First-principles data

When the removal of one surface atom as AlH3(g) on H-adsorbed RuAl(110) (θ = 23.9 H/nm², initially adsorbate-free surface) (cell area 1.00 nm²) is calculated with r²SCAN+rVV10 (remark: not checked against measurements; an upper bound; its electronic state is in doubt; r2SCAN+rVV10's magnetism here may be an artefact), the energy required for removal at the least strongly held site found, any ligands being taken from the surface is 6.01 eV.